r2SCAN+rVV10 gives the reaction GaCH3(g) + H* → GaH(CH3)* (insertion in a surface bond) at a surface Si atom on hydrogen-covered (110) surface of silicon (in-plane supercell area of 1.25 nm²) (remark: so low a frequency is only rough) a lower bound on the imaginary frequency of the transition state of 142 cm^-1. binary-encounter-Bethe (BEB) theory on Hartree-Fock orbitals with an ωB97M-V threshold predicts that gaseous TiCl(OH)2 (name: chlorodihydroxotitanium) (remark: not checked against measurements; Hartree-Fock's electronic state may differ from DFT's) has a total electron ionization cross section at 70 eV of 9.81 Å², a total electron ionization cross section at 100 eV of 9.82 Å², a total electron ionization cross section at 200 eV of 8.17 Å², a total electron ionization cross section at 500 eV of 4.99 Å² and a total electron ionization cross section at 1000 eV of 3.08 Å². RPBE predicts that an In substitutional on Al in θ-CuAl₂ [I4/mcm] (remark: not checked against measurements) has an Ω_rel of 8.8 Å3, a formation energy sensitivity to equibiaxial tensile strain in the (001) plane, ∂E_form/∂ε of -71 meV/% and a strain derivative of the defect formation energy under uniaxial tension along [100] of -23 meV/%. RPBE gives Si at the Σ11 (113)[1-10] symmetric tilt grain boundary in fcc Cu (one solute atom per 0.85 nm²) (remark: only its sign in r2SCAN was checked against measurements) a Rice-Wang strengthening energy per solute atom (positive = strengthening, negative = embrittling), solute in its most stable site on either fracture surface of -0.25 eV. ωB97X-D3(BJ) gives gaseous V(OiPr)3⁻ (quartet, anion of: triisopropoxovanadium) a Hirshfeld charge on V of 0.27 e, a Hirshfeld charge on each isopropoxo ligand of -0.43 e, an unpaired spin population on vanadium from Hirshfeld analysis of 2.77 and a Hirshfeld spin population on each isopropoxo ligand of 0.07. r2SCAN + SOC gives fcc Ir [Fm-3m] (remark: not checked against measurements) a ballistic-limit conductance per cross-sectional area, current crossing the (001) plane of 1.91 ×10¹⁵ S/m², a ballistic-limit conductance per cross-sectional area, current crossing the (110) plane of 1.91 ×10¹⁵ S/m², a ballistic-limit conductance per cross-sectional area, current crossing the (111) plane of 1.79 ×10¹⁵ S/m² and a ⟨G/A⟩ in the ballistic limit, averaged over all plane normals of 1.90 ×10¹⁵ S/m². r2SCAN+rVV10 predicts that the 180° domain wall on (31-40) in wurtzite InN (an IDB* with a kink every 3½ cells, whose step moves those kinks, at +2% biaxial strain across the polar axis) (remark: one structure has almost no gap) has an In mean bond length (domain interior) of 2.176 Å, a mean bond distance around In atoms at the domain wall of 2.175 Å and a mean bond length about In atoms at the energy maximum along the wall-migration path of 2.182 Å. DFT-PBEsol predicts that rutile TiO2 ((001) film strained 50% of the way to the lattice of MoO2, space group I-4, the ideal rutile cell's axes a ≤ b) (remark: the same calculation in r2SCAN+rVV10 missed its lab check; r2SCAN+rVV10 missed a lab check of how strain shifts anatase's soft mode; undoped rutile TiO2 comes out much too soft) has a soft-mode wavenumber along a of 113 cm^-1, a frequency of the soft mode polarized along b of 113 cm^-1, a wavenumber of the soft transverse optical phonon polarised along c of 127 cm^-1, a soft-mode fraction of the ionic dielectric constant along a of 0.52, a relative contribution of the soft mode to the lattice dielectric constant along b of 0.52 and a soft-mode share of the c-axis lattice permittivity of 0.31. DFT (r2SCAN) gives an O atom (bonded to 3 In; 3.04 Å from the defect) at an O vacancy (charge 0; the missing O was bonded to 3 In; nearest metals In at 1.7 Å, In at 1.9 Å, In at 2.3 Å, In at 3.1 Å and Ga at 3.3 Å) in amorphous In-Ga-Zn oxide (In:Ga:Zn = 2:1:1) (remark: such values missed their lab check; a learned potential made the glass) a ¹⁷O C_Q of 3.82 MHz and an electric field gradient asymmetry parameter of 0.47. r2SCAN+rVV10 + SOC predicts that a freestanding WSi₂N₄ monolayer with one inner N atom replaced by W (remark: such values missed their lab check) has a (-1/-2) double acceptor level above the valence band of 2.81 eV, a (-1/-2) double acceptor level below the conduction band of -0.58 eV and a charge-state transition energy E(-1/-2) on the absolute vacuum scale of -2.40 eV. ωB97M-V//ωB97X-D3(BJ) predicts that the gas-phase dissociation ZnMe(CF3)⁺ → ZnMe + CF3⁺ (remark: not checked against measurements) has a ΔE_diss(0 K) of 2.43 eV. CCSD(T)//ωB97X-D3(BJ) predicts that dissociative electron attachment to gas-phase IrI₂ yielding I⁻ and IrI (remark: not checked against measurements) has a thermodynamic energy threshold E_thr at 0 K of -0.17 eV. rev-vdW-DF2 predicts that N₂ adsorbed on the N-terminated (10-11) surface of ε-TaN has a nearest-neighbour N_ads–Ta_surf distance of 2.01 Å and an intramolecular N–N bond length of the adsorbed species of 1.36 Å. DFT (r2SCAN) predicts that a Ga atom (bonded to 4 O; 2.31 Å from the defect) at an O vacancy (charge +2; the missing O was bonded to 3 Ga; nearest metals Ga at 2.3 Å, Ga at 2.3 Å, Ga at 2.6 Å, Ga at 2.8 Å and Ga at 3.5 Å) in a-Ga-Zn-O (cation ratio Ga:Zn = 5:1) (remark: such values missed their lab check; a learned potential made the glass) has a C_Q (e²qQ/h) of ⁷¹Ga of -30.7 MHz and an electric field gradient asymmetry parameter of 0.84. r2SCAN-D4/SMD//B3LYP-D4 gives the aqueous reaction Si(CH3)3(OSiF3) + H2O → Si(OH)(CH3)3 + SiF3(OH) (undissociated molecules at 1 mol/L in pure water, no explicit solvent) (remark: checked against only a few measurements) a G(products) − G(reactants) at 25 °C of 11.1 kJ mol⁻¹. DFT-PBEsol predicts that Al randomly substituted for Ti in Al₃Ti [I4/mmm] (D0₂₂-type, defect concentration 12% on the titanium sublattice, 3.1 per 100 sites overall) has a density of states at the Fermi level of 0.44 states/(eV atom). transition-state theory on r2SCAN+rVV10 gives the reaction HfCp2Cl2 → Hf(C5H5)2Cl* + Cl* (HfCp2Cl2 = dichlorobis(cyclopentadienyl)hafnium) at a full inhibitor layer of acetic acid (bound by AcOH → C2H3O2* + ½ H2; 7.4 per nm²) on bare W(110) (1.48 nm² cell, gas at 10 Pa) (remark: not checked against measurements; from a constrained structure, not a true saddle; the final products' energy is unknown; with estimated vibrations) a log10 of net reaction events per site per second at 150 °C, disregarding competing reactions of -73.7, a log10 of net reaction events per site per second at 250 °C, disregarding competing reactions of -60.0 and a log10 of net reaction events per site per second at 350 °C, disregarding competing reactions of -50.6. PBE0-D3(BJ)//ωB97X-D3(BJ) predicts that the gas-phase ion-pair formation e⁻ + ZnCl(OMe) → Zn(OMe)⁺ + Cl⁻ + e⁻ (remark: not checked against measurements) has a thermodynamic energy threshold E_thr at 0 K of 9.29 eV. PBEsol (partly with r2SCAN force constants) + T-matrix and Boltzmann transport gives a B substitutional on Ga in ZnInGaO₄ [R3m] (ordered model, q = +2, B relaxed off-site, without phonon–carrier scattering, n_def = 1×10²⁰ cm⁻³) (remark: the same calculation in r2SCAN missed its lab check on dopants that give free carriers; the real, disordered material conducts heat much less well) an avg. phonon-defect scattering rate (ΔM only, f = 0.5 THz) of 0.0043 ns⁻¹, an avg. phonon-defect scattering rate (ΔM only, f = 1 THz) of 0.064 ns⁻¹, an avg. phonon-defect scattering rate (ΔM only, f = 1.5 THz) of 0.32 ns⁻¹, an avg. phonon-defect scattering rate (ΔM only, f = 2 THz) of 0.85 ns⁻¹, an avg. phonon-defect scattering rate (ΔM only, f = 3 THz) of 1.8 ns⁻¹ and an avg. phonon-defect scattering rate (ΔM only, f = 4 THz) of 5.7 ns⁻¹. rev-vdW-DF2 predicts that a single Sn-for-Si substitution 1.9 Å under the mixed Co–Si termination of CoSi₂(110) has a vertical offset of Sn above the highest atoms of the clean substrate of -1.76 Å, a Sn offset from the lattice site of 0.12 Å, a shortest Sn–Co distance of 2.45 Å, a shortest Sn–Si distance of 2.71 Å, a Bader charge of the tin atom of 0.52 e and a largest shift in a host atom's position of 0.26 Å. B2GP-PLYP-D3(BJ)//ωB97X-D3(BJ) gives dissociative electron attachment to gas-phase OsF₄ yielding F⁻ and OsF₃ (remark: not checked against measurements; a ground state's spin is unsure) a thermodynamic energy threshold E_thr at 0 K of 0.89 eV. hybrid DFT (HSE06) predicts that substitutional Te on the Se site in freestanding 1T-PtSe₂ monolayer (remark: a hybrid suits the metal reservoir poorly; a lower bound, as the guest's own compounds aren't counted; not checked against measurements) has a ΔHf(q = 0), Pt-rich, Te referenced to its elemental solid of -0.64 eV and a ΔHf(q = 0), Se-rich, Te referenced to its elemental solid of 0.14 eV. hybrid DFT (HSE06) predicts that a F substitutional on O paired with a Cu substitutional on Zn in wurtzite ZnO (most favourable atomic arrangement for each defect charge) (remark: it may have changed its form; not checked against measurements) has a Fermi level above EV at which the stable charge state changes between +1 and 0, with -2% biaxial strain in the (001) plane of 2.015 eV. B2GP-PLYP-D3(BJ)//ωB97X-D3(BJ) predicts that the gas-phase electron-impact dissociative ionization e + GeF(NH₂)₃ → Ge(NH₂)₃⁺ + F + 2e (remark: not checked against measurements) has a thermodynamic energy threshold E_thr at 0 K of 11.62 eV.